crystal; space group; system; experimental value; method; remark; result
ScMnPt2; I4/mmm; -; -; DFT-HSE06; -; wavenumber of the lowest-lying optical phonon at the Brillouin zone centre (negative if imaginary) 102.0 cm⁻¹
Mn3Pt; P6_3/mmc; -; -; DFT-r2SCAN; doubtful: a missing or small moment may come from starting with too little spin, or none; wavenumber of the lowest-lying optical phonon at the Brillouin zone centre (negative if imaginary) 78.83 cm⁻¹
dicalcium stannate (Ca2SnO4); Pbam; +3% (001) biaxial strain; -; PET-MAD-S 1.6 (machine-learned potential); -; wavenumber of the lowest-lying optical phonon at the Brillouin zone centre (negative if imaginary) 100.4 cm⁻¹
CaSnSe2; R-3m; -; -; DFT-r2SCAN; -; volume per atom 27.2 Å3/atom
PdRh3; P-6m2; -; -; v2-sregTM; -; "electronic density of states near the Fermi level (within about 0.2 eV) 1.826 states/eV per atom; mean carrier speed at the Fermi energy 3.022 10⁵ m/s"
Cd4MgZnSe5Te; Cm; -1% (001) biaxial strain; -; N12; -; "strain energy 1.430 meV atom⁻¹; direction-averaged in-plane stress σ_ip (positive for tension) -0.677 GPa"
GeSi2; P-3m1; -; -; DFT-PBEsol; without LO-TO splitting; highest-frequency Γ mode without LO–TO splitting 487 cm⁻¹
In3GaNSb3; Pm; -; -; DFT-r2SCAN; -; wavenumber of the lowest-lying optical phonon at the Brillouin zone centre (negative if imaginary) 27.39 cm⁻¹
ReVS3Se; P3m1; -; -; MACE-MPA-0 (machine-learned potential); doubtful: it includes the strain energy of another functional's geometry; ΔH_f -0.52 eV/atom
TlYTe2; R3m; -; -; r2SCAN+rVV10; -; calculated energy gap 0.77 eV
K2VBr3F; Immm; on the lattice of K2VCl3F; -; PET-OMat-S (machine-learned potential); -; wavenumber of the lowest-lying optical phonon at the Brillouin zone centre (negative if imaginary) 42.53 cm⁻¹
monoclinic wolframite-type cupric tungstate; P2/c; -; CuWO4 (P-1): formation enthalpy -1105 kJ/mol (298 K); DFT-PBEsol; not the ground state; ΔH_f -1.61 eV/atom